HSE06 run on orthorhombic PbZrO3, Ru interstitial defect (Ru_i) (remark: a lower state may be missing; this method missed its lab check on levels) finished: emission width at 300 K (hole capture at charge +1) = 0.50 eV
HSE06 run on Al7BN8 (Cm), Cr on Al's site, an ordered alloy, on the 4b site with 4 N neighbours at a mean 1.90 Å (remark: this method missed its lab check on levels) finished: emission width at 300 K (electron capture at charge +1) = 0.80 eV
DD-RSH-CAM run on ordered Ga0.875Al0.125As (F-43m), Pd on the Al site (Pd_Al), atomically ordered alloy finished: emission width at 300 K (electron capture at charge 0) = 0.18 eV
DD-RSH-CAM run on HfSiO4 (I41/amd), W on Si's site finished: emission width at 300 K (electron capture at charge +2) = 0.90 eV
HSE06 run on Ga3AlP4 (P-43m), interstitial Mo, an ordered alloy (remark: a lower state may be missing; this method missed its lab check on levels) finished: emission width at 300 K (electron capture at charge +1) = 0.23 eV
DD-RSH-CAM run on rhombohedral perovskite LaAlO3, Ca on the Al site (Ca_Al) (remark: a charge may not be stable; this method missed its lab check on levels) finished: emission width at 300 K (electron capture at charge 0) = 0.83 eV
HSE06 run on ordered Mg0.75Cd0.25Te (P-43m), Re on the Cd site (Re_Cd), atomically ordered alloy finished: emission width at 300 K (electron capture at charge +1) = 0.35 eV
HSE06 run on ordered Hf0.5Zr0.5O2 (P21), Ag on the Hf site (Ag_Hf), atomically ordered alloy finished: emission width at 300 K (electron capture at charge -2) = 0.66 eV
HSE06 run on luzonite Ga3AlAs4 (P-43m), interstitial Mo, an ordered alloy (remark: a lower state may be missing; this method missed its lab check on levels) finished: emission width at 300 K (hole capture at charge 0) = 0.22 eV
HSE06 run on ZnInGaO4 (R3m), Co on the In site (Co_In) (remark: this method missed its lab check on levels) finished: emission width at 300 K (hole capture at charge -1) = 0.60 eV
DD-RSH-CAM run on alpha-AlF3 (R-3c), interstitial Mn (remark: a lower state may be missing; this method missed its lab check on levels) finished: emission width at 300 K (hole capture at charge +1) = 0.91 eV
HSE06 run on ordered In0.5Al0.5P (P-4m2), B interstitial defect (B_i) (remark: a lower state may be missing; a charge may not be stable; this method missed its lab check on levels) finished: emission width at 300 K (hole capture at charge 0) = 0.34 eV
HSE06 run on Al4Sb3As (P-43m), Mn on Al's site, an ordered alloy (remark: not converged with the cell's size; this method missed its lab check on levels) finished: emission width at 300 K (electron capture at charge 0) = 0.22 eV
HSE06 run on CdI2-type HfS2, Mn on the Hf site (Mn_Hf) (remark: may be too deep; this method missed its lab check on levels) finished: emission width at 300 K (electron capture at charge 0) = 0.43 eV
HSE06 run on Zn4SeS3 (P-43m), Sn on S's site, an ordered alloy finished: emission width at 300 K (electron capture at charge +1) = 0.41 eV
DD-RSH-CAM run on zircon (ZrSiO4), Pt interstitial defect (Pt_i) (remark: a lower state may be missing; a charge may not be stable; this method missed its lab check on levels) finished: emission width at 300 K (electron capture at charge +2) = 0.92 eV
HSE06 run on ordered Mg0.125Zn0.875Se (F-43m), Cr on the Zn site (Cr_Zn), ordered-alloy cell, site 4b, Se coordination number 4, mean interatomic distance to these Se atoms 2.47 Å (remark: this method missed its lab check on levels) finished: emission width at 300 K (electron capture at charge +1) = 0.33 eV
DD-RSH-CAM run on ordered In0.25Al0.75P (P-43m), C interstitial defect (C_i), atomically ordered alloy (remark: a lower state may be missing; this method missed its lab check on levels) finished: emission width at 300 K (hole capture at charge 0) = 0.26 eV
HSE06 run on Aurivillius-phase SrBi2Ta2O9 (Cmc21), Cr on the Ta site (Cr_Ta) (remark: a charge may not be stable; this method missed its lab check on levels) finished: emission width at 300 K (electron capture at charge -1) = 0.79 eV
DD-RSH-CAM run on bixbyite Dy₂O₃, substitutional Cu impurity at the Dy site, at the 8a Wyckoff position with 6 O nearest neighbours, average distance 2.28 Å (remark: this method missed its lab check on levels) finished: emission width at 300 K (electron capture at charge 0) = 0.76 eV
DD-RSH-CAM run on MgZn3Se4 (P-43m), Cu on Zn's site, an ordered alloy (remark: this method missed its lab check on levels) finished: emission width at 300 K (hole capture at charge -1) = 0.27 eV